Computed values

Ac$_2$AsH$_3$ (space group C2/m) by r2SCAN -> energy separation between the two highest valence bands 0.00 eV
LaAcNb$_2$O$_8$ (space group I$\bar{4}$) by r2SCAN -> energy separation between the two highest valence bands 0.00 eV
Cs$_6$Ag$_2$Br$_3$Cl (space group C2/m) by r²SCAN+rVV10 -> energy separation between the two highest valence bands 0.01 eV
RbSnSeS$_2$ (space group P$\bar{1}$) by r²SCAN+rVV10 -> energy separation between the two highest valence bands 0.52 eV